First-principles data

RPBE on rescaled rev-vdW-DF2 geometries predicts that a subsurface O interstitial in RuAl(110) (Al/Ru termination) (8 O adatoms per cell (10.5 nm⁻²), the most weakly bound one moved to its preferred subsurface site no deeper than 2.15 Å while the rest remain adsorbed) (remark: the same calculation in rev-vdW-DF2 missed its lab check on pure metals) has an energy relative to adsorbed O of 1.03 eV.